DFT results

Formula, Symmetry, System, experiment, Theory, Result
Ni3Rh3LuP4, P-6m2, -, -, GGA-PBE, unit-cell parameter a 6.953 Å; c-axis lattice parameter 3.529 Å
MnSeO4, Cmcm, spins alternating (001) planes, "MnSeO4 (α, NiSO4 type, Cmcm): ordered moment 4.76 μB (for Mn, 5 K, neutron diffraction)", WC, largest atomic spin magnetic moment 4.337 μB
ordered InAl0.5Ga0.5S3, Cm, -, -, GGA-PBE, calculated minimum direct band gap 1.351 eV
Ta2SnCGe2, I-4m2, -, -, RPBE, calculated bandgap 0.00 eV
LaPtSb, F-43m, -, -, PET-OMat-S (machine-learned potential), bulk modulus 86 GPa
ordered Mg0.4Zn0.6O, R3m, at 8 GPa, -, GGA-PBE, directionally averaged hole effective mass (harmonic mean) 0.853 m₀
TiPbO2S, P4mm, at 5 GPa, -, r²SCAN, directionally averaged hole effective mass (harmonic mean) 0.423 m₀
VBrCl, Cm, -, -, optB88-vdW, largest atomic spin magnetic moment 2.726 μB